a-InGaZnO4 obtained at a quenching rate of 3 K ps⁻¹, Ga atom (with a share of the trapped electrons; neighbours O at 1.84, 1.93 and 2.00 Å; nearest metal Zn at 2.55 Å; 1.54 Å from the defect) at an O vacancy (charge 0; the missing O was bonded to 2 Ga and 2 Zn; nearest metals Ga at 1.5 Å, Zn at 1.8 Å, Zn at 1.9 Å, Ga at 2.4 Å and Zn at 3.5 Å); r2SCAN ΔSCF (remark: not checked against measurements; a learned potential made the glass); Ga 2p binding energy relative to the average for gallium in the defect-free film: -0.31 eV